{"formula": "amorphous SiO2 with a surface OH density of 4.1 nm⁻²", "case": "etch step (*O)SiF3 + MeOH(g) → *OH + SiF3(OCH3)(g) (MeOH breaking the last Si-O back bond; once the site has reacted with 2 HF), initial coordination shell of the reacting Si: 3 F at 1.56, 1.57 and 1.57 Å plus 1 O at 1.60 Å, scissile bond 1.60 Å, supercell area 1.45 nm²", "xc": "r²SCAN+rVV10", "remark": "one patch of a glass that a learned potential made; one site of one small amorphous model; the surface is metastable, as it has a lower form", "highest occupied orbital energy of the initial slab on the absolute vacuum scale [eV]": -8.19, "vacuum-referenced lowest unoccupied eigenvalue of the slab prior to the step [eV]": -1.76, "highest occupied energy level of the slab relative to vacuum after the reaction step and removal of any gaseous product [eV]": -7.67, "E_LUMO of the reacted slab (E_vac = 0, any gas product removed) [eV]": -1.59}
{"formula": "hydroxylated anatase TiO2(001) surface bearing 4.7 terminal OH/nm², after 1.6 OH/nm² were substituted by F", "case": "1.28 nm² surface cell", "xc": "HSE06//r²SCAN+rVV10", "remark": "a rebuilt layer, which a real surface needn't reach", "valence band maximum of the slab relative to vacuum [eV]": -9.14, "lowest unoccupied state of the slab, referenced to the vacuum level [eV]": -5.18}
{"formula": "β-Si3N4(0001) with 6.0 NH2 and 6.0 NH per nm²", "case": "reaction N-SiH3* + NH2 → N-SiH2* + NH3 (hydrogen abstraction by a radical; following N-H* + SiH3(NiPr2) → N-SiH3* + HNiPr2; the grafted Si is bonded to one NH of the surface), 1.50 nm² cell", "xc": "r²SCAN+rVV10", "top of the slab's occupied states referenced to vacuum before the step [eV]": -4.54, "lowest unoccupied eigenvalue of the slab prior to the step (E_vac = 0) [eV]": -0.65, "Δμ_z per cell at the TS relative to the surface before reaction (z along the outward normal) [e Å]": 0.17}
{"formula": "Si(100)-(2×1), with one F on each dimer atom", "case": "etch step (*Si)2(*SiF)SiF + CF2(g) → (*Si)2SiF-CF2-*SiF (CF2 inserting into the Si-Si dimer bond), 1.18 nm² cell", "xc": "r²SCAN+rVV10", "remark": "its k-points omit Γ, so the gap may be too wide", "highest occupied orbital energy of the initial slab on the absolute vacuum scale [eV]": -6.77, "vacuum-referenced lowest unoccupied eigenvalue of the slab prior to the step [eV]": -5.34}
{"formula": "fluorinated monoclinic HfO2(001) at 7.6 bridging F per square nanometre, following adsorption of 0.9 HF per square nanometre", "case": "1.05 nm² surface cell", "xc": "HSE06//r²SCAN+rVV10", "remark": "the starting surface has a lower form", "valence band maximum of the slab relative to vacuum [eV]": -8.91, "lowest unoccupied state of the slab, referenced to the vacuum level [eV]": -2.97}
{"formula": "mixed H/I-terminated Ge(111), made from the one-H-per-top-Ge-atom surface by replacing 4.8 H per nm² with I", "case": "1.25 nm² surface cell", "xc": "HSE06//r²SCAN+rVV10", "remark": "r2SCAN+rVV10 missed its lab check on level shifts", "valence band maximum of the slab relative to vacuum [eV]": -5.39, "lowest unoccupied state of the slab, referenced to the vacuum level [eV]": -4.33}
{"formula": "bare WZ ZnO (10-10) surface", "case": "etch step CH3F(g) → CH3 (on 1 O) + F (on 2 Zn) (CH3F breaking its C-F bond), 1.34 nm² surface cell", "xc": "r²SCAN+rVV10", "highest occupied orbital energy of the initial slab on the absolute vacuum scale [eV]": -5.91, "vacuum-referenced lowest unoccupied eigenvalue of the slab prior to the step [eV]": -4.68, "transition-state shift in the cell's outward dipole moment, referenced to the surface before the step [e Å]": 0.13}
{"formula": "(100)-oriented Si0.5Ge0.5 with a 2×1 surface whose dimer atoms each carry one H", "case": "etch step (*Si)SiF3 + HF(g) → *SiH + SiF4(g) (HF breaking the last Si-Si back bond; once the site has reacted with 2 HF), 1.22 nm² cell, at the silicon atom that initially has bonds of 1.58, 1.59 and 1.59 Å to fluorine and 2.33 Å to silicon and loses the 2.33 Å bond", "xc": "r²SCAN+rVV10", "remark": "its k-points omit Γ, so the gap may be too wide; one random arrangement of the alloy", "highest occupied orbital energy of the initial slab on the absolute vacuum scale [eV]": -5.35, "vacuum-referenced lowest unoccupied eigenvalue of the slab prior to the step [eV]": -3.55}
{"formula": "amorphous Al2O3 with 7.2 OH/nm²", "case": "inhibitor layer of CF3COOH (bound by CF3COOH + OH* → C2O2F3* + H2O), 1.11 nm² slab cell, inhibitor loading 0.9 molecules/nm²", "xc": "r²SCAN+rVV10", "remark": "one patch of a glass that a learned potential made; the slab has a lower form", "highest occupied level of the slab relative to vacuum [eV]": -6.74, "vacuum-referenced conduction band minimum (CBM) of the slab [eV]": -2.13}
{"formula": "(10-10)-oriented AlN functionalized with a single NH2 at every surface Al site and a single H at every surface N site", "case": "reaction N-AlMe2* + H → N-AlMe(CH2)* + H2 (hydrogen abstraction by a radical; following N-H* + AlMe3 → N-AlMe2* + CH4; the grafted Al is bonded to one N and one NH2 of the surface), 0.93 nm² supercell", "xc": "r²SCAN+rVV10", "top of the slab's occupied states referenced to vacuum before the step [eV]": -5.53, "lowest unoccupied eigenvalue of the slab prior to the step (E_vac = 0) [eV]": -1.35, "Δμ_z per cell at the TS relative to the surface before reaction (z along the outward normal) [e Å]": -0.11}
{"formula": "clean Si(001)-2×1, strained by −3.0% in its plane", "case": "neutral C atom on Si's site, 2.22 nm² supercell", "xc": "r²SCAN+rVV10", "remark": "includes a rearrangement of the surface; its k-points omit Γ, so the gap may be too wide", "highest occupied level of the slab (with C in the third atomic layer (under a dimer row), relative to vacuum) [eV]": -5.27, "lowest unoccupied level of the slab (with C in the third atomic layer (under a dimer row), relative to vacuum) [eV]": -4.57, "highest occupied level of the slab (with C in the ninth atomic layer, relative to vacuum) [eV]": -5.28, "lowest unoccupied level of the slab (with C in the ninth atomic layer, relative to vacuum) [eV]": -4.60}
{"formula": "clean AlN(11-20) slab", "case": "neutral C atom on N's site, 1.07 nm² supercell", "xc": "r²SCAN+rVV10", "remark": "its k-points omit Γ, so the gap may be too wide", "highest occupied level of the slab (with C in the third atomic layer, relative to vacuum) [eV]": -5.72, "lowest unoccupied level of the slab (with C in the third atomic layer, relative to vacuum) [eV]": -4.71, "highest occupied level of the slab (with C in the fourth atomic layer, relative to vacuum) [eV]": -5.89, "lowest unoccupied level of the slab (with C in the fourth atomic layer, relative to vacuum) [eV]": -4.87}
{"formula": "initially bare diamond(100), with symmetric dimers (2×1), after adsorbing 1.0 O per nm²", "case": "1.01 nm² cell", "xc": "r²SCAN+rVV10", "remark": "r2SCAN+rVV10's magnetism here may be an artefact; this method missed its lab check on level shifts", "valence band maximum of the slab relative to vacuum [eV]": -6.10, "lowest unoccupied state of the slab, referenced to the vacuum level [eV]": -4.21}
{"formula": "amorphous Si2N2O with 1.7 NH2, 3.4 OH and 3.4 NH per nm²", "case": "reaction NH2* + aniline → NHPh* + NH3 (surface group's replacement), 1.18 nm² cell", "xc": "r²SCAN+rVV10", "remark": "one patch of a glass that a learned potential made", "top of the slab's occupied states referenced to vacuum before the step [eV]": -5.58, "lowest unoccupied eigenvalue of the slab prior to the step (E_vac = 0) [eV]": -1.15}
{"formula": "bare (100)-oriented MgO substrate", "case": "etch step PF3(g) → F (on 2 Mg) + PF2 (on 2 Mg and 1 O) (PF3 breaking its P-F bond), 1.41 nm² surface cell", "xc": "r²SCAN+rVV10", "highest occupied orbital energy of the initial slab on the absolute vacuum scale [eV]": -5.47, "vacuum-referenced lowest unoccupied eigenvalue of the slab prior to the step [eV]": -1.40}